First-principles data

| Compound | Space group | System | Functional | Mean electron mass [m_e] |
|---|---|---|---|---|
| InGa₃AlP₅ | R3m | under biaxial strain of +0.75% in the (0001) plane | r2SCAN | 0.19 |
| mercury monobromide | I4/mmm | -0.8% axial strain in the [100] direction | optB88-vdW | 0.34 |
| WMo₃O₁₂ | Pm | - | PBEsol | 0.85 |
| hafnium(IV) oxide | P4₂/nmc | under biaxial strain of +1.5% in the (001) plane | rev-vdW-DF2 | 0.76 |